Simulation summary

GGA-PBEsol gives the (11-20) surface of GaInNSb in P3m1 (3.9 Å film) a nearest-neighbor distance averaged over all atoms of 2.084 Å, a film thickness (nucleus to nucleus) of 3.249 Å and a shortest interatomic distance of 1.838 Å.
GGA-PBE gives the (11-20) surface of Al₃As₅GaIn in R3m (8.2 Å film) a nearest-neighbor distance averaged over all atoms of 2.480 Å, a film thickness (nucleus to nucleus) of 7.228 Å and a shortest interatomic distance of 2.447 Å.
GGA-PBEsol predicts that the (0001) surface of hexagonal Si₂W in P6₂22 (4.4 Å film) has a nearest-neighbor distance averaged over all atoms of 2.530 Å, a film thickness (nucleus to nucleus) of 2.405 Å and a shortest interatomic distance of 2.530 Å.
GGA-PBE predicts that the (11-20) surface of CGeSiSn in R3m (5.7 Å film) has a nearest-neighbor distance averaged over all atoms of 2.063 Å, a film thickness (nucleus to nucleus) of 4.751 Å and a shortest interatomic distance of 1.777 Å.
GGA-PBEsol predicts that the (110) surface of rock-salt SeSr in Fm-3m (15.4 Å film) has a nearest-neighbor distance averaged over all atoms of 3.044 Å, a film thickness (nucleus to nucleus) of 13.17 Å and a shortest interatomic distance of 2.979 Å.
GGA-PBEsol gives the (100) surface of RhAuPb4 in I422 (7.0 Å film) a nearest-neighbor distance averaged over all atoms of 2.759 Å, a film thickness (nucleus to nucleus) of 5.484 Å and a shortest interatomic distance of 2.692 Å.
GGA-PBE gives the (110) surface of HgTe in F-43m (9.4 Å film) a nearest-neighbor distance averaged over all atoms of 2.807 Å, a film thickness (nucleus to nucleus) of 7.560 Å and a shortest interatomic distance of 2.801 Å.
GGA-PBEsol gives the (001) surface of orthorhombic Co₂P (13.1 Å film) a nearest-neighbor distance averaged over all atoms of 2.168 Å, a film thickness (nucleus to nucleus) of 11.58 Å and a shortest interatomic distance of 2.123 Å.
GGA-PBEsol predicts that the (110) surface of chalcopyrite AgAlSe₂ (6.3 Å film) has a nearest-neighbor distance averaged over all atoms of 2.406 Å, a film thickness (nucleus to nucleus) of 4.994 Å and a shortest interatomic distance of 2.310 Å.
r²SCAN predicts that the (001) surface of ReSTe in F-43m (5.0 Å film) has a nearest-neighbor distance averaged over all atoms of 2.456 Å, a film thickness (nucleus to nucleus) of 3.349 Å and a shortest interatomic distance of 2.301 Å.
PBE+D3(BJ) predicts that a 2D sheet of In₆SSe₃Te₂ in Cm (1 layer) has a nearest-neighbor distance averaged over all atoms of 2.660 Å, a thickness between the outermost atoms of 5.742 Å, an a-axis lattice constant of 4.094 Å and a lattice parameter b of 21.13 Å.
GGA-PBEsol gives the (010) surface of Ge₂NiPd in P2₁/m (7.0 Å film) a nearest-neighbor distance averaged over all atoms of 2.354 Å, a film thickness (nucleus to nucleus) of 5.271 Å and a shortest interatomic distance of 2.286 Å.
GGA-PBE predicts that the (001) surface of orthorhombic Ca₂Sn (19.2 Å film) has a nearest-neighbor distance averaged over all atoms of 3.218 Å, a film thickness (nucleus to nucleus) of 18.19 Å and a shortest interatomic distance of 3.098 Å.
GGA-PBEsol gives the (100) surface of Al₄CuRh in I422 (6.0 Å film) a nearest-neighbor distance averaged over all atoms of 2.462 Å, a film thickness (nucleus to nucleus) of 4.710 Å and a shortest interatomic distance of 2.438 Å.
GGA-PBE gives a (100) slab of BiIn (about 10 Å thick, with As for the outermost Bi) a nearest-neighbor distance averaged over all atoms of 2.849 Å, a thickness between the outermost atoms of 7.034 Å and a nearest-neighbour distance from a substitution site to the rest of the slab of 2.750 Å.
GGA-PBE predicts that the (10-10) surface of wurtzite AlN in P63mc (10.9 Å film) has a nearest-neighbor distance averaged over all atoms of 1.850 Å, a film thickness (nucleus to nucleus) of 8.945 Å and a shortest interatomic distance of 1.775 Å.
LDA predicts that the (111) surface of Cs2TeCl6 in Fm-3m (17.4 Å film) has a nearest-neighbor distance averaged over all atoms of 2.757 Å, a film thickness (nucleus to nucleus) of 14.54 Å and a shortest interatomic distance of 2.532 Å.
r2SCAN+D3(BJ) predicts that a 2D sheet of SiTeZr in P4/nmm (1 layer) has a nearest-neighbor distance averaged over all atoms of 2.777 Å, a thickness between the outermost atoms of 7.073 Å and an a-axis lattice constant of 3.654 Å.
GGA-PBE gives the (001) surface of WGeSi in C2/m (12.2 Å film) a nearest-neighbor distance averaged over all atoms of 2.613 Å, a film thickness (nucleus to nucleus) of 11.09 Å and a shortest interatomic distance of 2.546 Å.
GGA-PBE gives the (010) surface of Ni3P2Cl2 in C2/m (6.3 Å film) a nearest-neighbor distance averaged over all atoms of 2.193 Å, a film thickness (nucleus to nucleus) of 6.620 Å and a shortest interatomic distance of 2.150 Å.
GGA-PBEsol gives the (100) surface of GaIn₂P₃ in I-4m2 (4.0 Å film) a nearest-neighbor distance averaged over all atoms of 2.397 Å, a film thickness (nucleus to nucleus) of 2.646 Å and a shortest interatomic distance of 2.288 Å.
GGA-PBEsol gives the (100) surface of K₂S₃ in Cmc2₁ (7.1 Å film) a nearest-neighbor distance averaged over all atoms of 2.484 Å, a film thickness (nucleus to nucleus) of 6.636 Å and a shortest interatomic distance of 2.062 Å.
GGA-PBEsol gives the (010) surface of orthorhombic InS (21.4 Å film) a nearest-neighbor distance averaged over all atoms of 2.546 Å, a film thickness (nucleus to nucleus) of 18.66 Å and a shortest interatomic distance of 2.523 Å.
GGA-PBEsol predicts that the (010) surface of Cs₄NiPdSb₄ in C2/m (7.6 Å film) has a nearest-neighbor distance averaged over all atoms of 2.934 Å, a film thickness (nucleus to nucleus) of 5.444 Å and a shortest interatomic distance of 2.497 Å.